{"formula": "Sr4ZnIn", "sg": "P4/mmm", "xc": "r²SCAN", "ΔHf [eV/atom]": -0.26}
{"formula": "tetragonal Al4Ag4Cu", "sg": "I4/mmm", "xc": "PET-OMat-S (machine-learned potential)", "ΔHf [eV/atom]": -0.04}
{"formula": "orthorhombic NiRu4", "sg": "Immm", "xc": "PET-OMat-S (machine-learned potential)", "ΔHf [eV/atom]": 0.12}
{"formula": "tetragonal Ta5Sb4", "sg": "I4/m", "xc": "r²SCAN", "ΔHf [eV/atom]": -0.20}
{"formula": "rhombohedral PtRh", "sg": "R-3m", "xc": "HSE06", "remark": "doubtful: it includes the strain energy of another functional's geometry", "ΔHf [eV/atom]": -0.01}
{"formula": "monoclinic SnAg5", "sg": "C2/m", "xc": "PET-OMAD-S (machine-learned potential)", "ΔHf [eV/atom]": -0.02}
{"formula": "GaScAlN2P", "sg": "Cm", "xc": "r²SCAN", "ΔHf [eV/atom]": -0.98}
{"formula": "cubic TiSiO4 (titanium orthosilicate)", "sg": "F-43m", "xc": "PBEsol", "ΔHf [eV/atom]": -2.93}
{"formula": "Ir4Al2InSn3", "sg": "Pm", "xc": "PBEsol", "ΔHf [eV/atom]": -0.38}
{"formula": "monoclinic WHfO4", "sg": "C2/m", "xc": "PBEsol", "ΔHf [eV/atom]": -2.61}
{"formula": "tetragonal ordered Hg0.75Zn0.25Se", "sg": "I-42m", "xc": "LDA", "remark": "doubtful: it includes the strain energy of another functional's geometry", "ΔHf [eV/atom]": -0.30}
{"formula": "full-Heusler SnPd2Sc", "xc": "PET-OMat-S (machine-learned potential)", "ΔHf [eV/atom]": -0.88}
{"formula": "rhombohedral NiPt3O8", "sg": "R-3m", "xc": "rVV10", "ΔHf [eV/atom]": -0.65}
{"formula": "rhombohedral SiSbTe3", "sg": "R-3", "case": "2D slab, 1-layer slab", "xc": "vdW-DF2", "remark": "doubtful: it includes the strain energy of another functional's geometry", "ΔHf [eV/atom]": 0.05}
{"formula": "triclinic Li2Rb2SiO4", "sg": "P-1", "xc": "MS-PBEl", "remark": "doubtful: it includes the strain energy of another functional's geometry", "ΔHf [eV/atom]": -2.17}
{"formula": "SnPtS2Te2", "sg": "Imm2", "xc": "r2SCAN+SOC", "remark": "doubtful: it includes the strain energy of another functional's geometry", "ΔHf [eV/atom]": -0.33}
{"formula": "monoclinic InMg6Ba2", "sg": "C2/m", "xc": "PET-OMat-S (machine-learned potential)", "ΔHf [eV/atom]": -0.11}
{"formula": "Ag2SeO4", "sg": "Fddd", "xc": "PBEsol", "remark": "doubtful: it relaxed to a cell whose proportions differ from the given one's by over 8%", "ΔHf [eV/atom]": -0.44, "experimental value": "formation enthalpy = -396 kJ/mol (298.15 K)"}
{"formula": "hexagonal Al3CuMg3Ge2", "sg": "P-62m", "xc": "HSE06", "remark": "doubtful: it includes the strain energy of another functional's geometry", "ΔHf [eV/atom]": -0.18}
{"formula": "tetragonal Sn4MnSe5", "sg": "I4", "xc": "MACE-MPA-0 (machine-learned potential)", "ΔHf [eV/atom]": -0.41}
{"formula": "tetragonal ScGeTaO6", "sg": "P42nm", "xc": "r²SCAN", "ΔHf [eV/atom]": -2.87}
{"formula": "orthorhombic WNb2Ge6", "sg": "C222", "xc": "PBEsol", "ΔHf [eV/atom]": -0.29}
{"formula": "tetragonal Zn5Sc4Sr", "sg": "P4/mmm", "xc": "r2SCAN+SOC", "remark": "doubtful: it includes the strain energy of another functional's geometry", "ΔHf [eV/atom]": -0.34}
{"formula": "monoclinic VBa2Se3S", "sg": "P21", "xc": "PET-OMat-S (machine-learned potential)", "ΔHf [eV/atom]": -1.49}
{"formula": "NbPtGe", "sg": "P21/m", "xc": "r2SCAN+SOC", "remark": "doubtful: it includes the strain energy of another functional's geometry", "ΔHf [eV/atom]": -0.55}
{"formula": "Cs3TcO4", "sg": "I-42m", "xc": "vdW-DF2", "remark": "doubtful: it includes the strain energy of another functional's geometry", "ΔHf [eV/atom]": -1.92}
{"formula": "monoclinic ordered Hf0.25Zr0.5Ti0.25Se2", "sg": "C2/m", "xc": "r2SCAN+D3(BJ)", "ΔHf [eV/atom]": -1.48}
{"formula": "Ga3Al5PAs7", "sg": "Pm", "xc": "PBEsol", "ΔHf [eV/atom]": -0.41}
{"formula": "orthorhombic PdF4 (palladium tetrafluoride)", "sg": "Cmce", "xc": "LDA", "remark": "doubtful: it includes the strain energy of another functional's geometry", "ΔHf [eV/atom]": -1.27}
{"formula": "monoclinic CoCaTeO5", "sg": "C2/c", "xc": "r²SCAN", "ΔHf [eV/atom]": -1.76}
{"formula": "MgHg2S3", "sg": "Cm", "xc": "PET-MAD-S 1.6 (machine-learned potential)", "ΔHf [eV/atom]": -0.70}
{"formula": "tetragonal AlHgCdCuS4", "sg": "I-4", "xc": "HSE06", "ΔHf [eV/atom]": -0.72}